Computed values

Within GGA-PBEsol, Ba2SrSeO6 [Fm-3m] is found to have a static permittivity of 19.2.
Within r2SCAN meta-GGA, Cs2PdH4 [P42/mnm] (+1.2% uniaxial strain along [001]) is found to have a static permittivity of 5.8.
NaInRuH6 [P312] was studied in r2SCAN meta-GGA, where its static permittivity equals 12.3.
Within r2SCAN meta-GGA, CsKLi2ZrTe4 [P2] is found to have a static permittivity of 10.9.
Within GGA-PBEsol, β-bismuth trioxide is found to have a static permittivity of 35.7. In experiments on Bi2O3 (P21/c), the static permittivity is 18.2 (298 K, at 2 MHz).
VBiO5 [C2/c] ((001) plane strained biaxially by +1.5%, remaining dimensions unchanged) was studied in r2SCAN meta-GGA (remark: doubtful), where its static permittivity equals 13.2.
kesterite Li2CuPS4 was studied in GGA-PBEsol, where its static permittivity equals 8.2.
Mg2LuNbO6 [R3] was studied in GGA-PBEsol, where its static permittivity equals 18.0.
CaO2 [C2/c] (+1% uniaxial strain along [010]) was studied in r2SCAN meta-GGA, where its static permittivity equals 9.0.
Within r2SCAN meta-GGA, BaLa2SnO6 [R3] ([0001] axis strained uniaxially by +3%) is found to have a static permittivity of 19.1.
Within GGA-PBEsol, Mg2ZnAsClI2 [Pm] is found to have a static permittivity of 8.2.
Rb2PtSe2 [Immm] ((100) in-plane biaxial strain of +1.2%) was studied in r2SCAN meta-GGA, where its static permittivity equals 8.9.